First-principles data

Within r²SCAN+rVV10, a free-standing (001) film of 3 cation layers cut from tetragonal (P42/nmc) HfO2 (indexed on a 3.6 × 3.6 × 5.2 Å cell, bare, held to its symmetry) (remark: not checked against measurements; keeps its phase only while its symmetry is held; the k-mesh can miss a band edge) is found to have an electron affinity (from the bulk band edge, mean of both faces) of 2.90 eV.

Within one-shot HSE06 on r²SCAN+rVV10 orbitals and geometries, a vacuum-separated Hf0.5Zr0.5O2 (001) slab containing 7 cation layers and constructed from the monoclinic structure (space group P21/c) (alternately stacked hafnium and zirconium planes, uncoated) (remark: not checked against measurements; the k-mesh can miss a band edge) is found to have an electron affinity (from the bulk band edge, face with the higher vacuum level) of 2.96 eV and an electron affinity (from the bulk band edge, face with the lower vacuum level) of 2.84 eV.

a free-standing (-101) film of 8 cation layers cut from monoclinic (P21/c) ZrO2 (with 1 HF taken up on each face per 35 Å² cell) was studied in r²SCAN+rVV10 (remark: not checked against measurements; sensitive to the arrangement of H; the k-mesh can miss a band edge), where its electron affinity (from the bulk band edge, mean of both faces) equals 3.47 eV.